{"formula": "a-SiO2 slab with 4.1 surface OH per nm²", "case": "reaction O-H* + MoCl5 → O-MoCl4* + HCl at a full inhibitor layer of bis(dimethylamino)dimethylsilane (bound by SiMe2(NMe2)2 + H* → SiC4H12N* + C2H7N; 2.1 per nm²), less one molecule per cell,, 1.45 nm² slab cell, gas phase at 10 Pa", "xc": "transition-state theory on optB88-vdW//r²SCAN+rVV10", "remark": "not checked against measurements; one patch of a glass that a learned potential made; the reference layer relaxed to a lower form; the slab has a lower form; with estimated vibrations", "Arrhenius Ea of the reaction from the adsorbed state at 400 °C [eV]": 0.79, "log10 of the rate constant from the adsorbed state in s⁻¹ at 400 °C": 7.3, "log10(k_−1/s⁻¹) for the reverse step at 400 °C": 7.5, "−kB d ln k_des/d(1/T) of the gaseous product at 400 °C [eV]": 0.27, "common logarithm of k_des in s⁻¹ for the volatile product at 400 °C": 12.3, "lg of the reactive collision probability at the surface at 400 °C": -4.2}